Computed values

amorphous mixed oxide of indium, gallium and zinc in the atomic proportions 5:1:3, O atom (bonded to 3 In and 1 Zn; 3.73 Å from the defect) at an O vacancy (charge +2; the missing O was bonded to 4 In; nearest metals In at 2.1 Å, In at 2.4 Å, In at 2.5 Å, In at 2.6 Å and Zn at 3.7 Å) by HSE06 on r2SCAN geometries (remark: such values missed their lab check; a learned potential made the glass) → quadrupole coupling C_Q of ¹⁷O 3.23 MHz
amorphous InGaZnO4 (cooled at 3 K/ps), O atom (bonded to 1 In, 1 Ga and 1 Zn; to 1 In, 1 Ga and 2 Zn without the defect; 2.85 Å from the defect) at an O vacancy holding one H (charge -1; as H on metal; the missing O was bonded to 1 In, 1 Ga and 2 Zn; nearest metals Ga at 1.2 Å, Ga at 1.7 Å, Ga at 2.8 Å, Zn at 3.0 Å and In at 3.3 Å) by r²SCAN (remark: such values missed their lab check; a learned potential made the glass; it may ionize in a larger cell; metals trap two of the electrons, and in HSE06 such forms are almost never as stable as charge +1) → quadrupole coupling C_Q of ¹⁷O 3.88 MHz, field-gradient asymmetry η 0.66